First-principles data

[rev-vdW-DF2] interstitial B atom beneath the W(110) surface, 1.8 B nm⁻², minimum-energy site for 2.15 Å ≤ depth ≤ 4.3 Å (remark: this method missed its lab check on pure metals): energy of absorption per B atom from BH3 gas with release of 3/2 H2 gas (negative if exothermic) = 0.95 eV, relative energy vs. surface B = 2.14 eV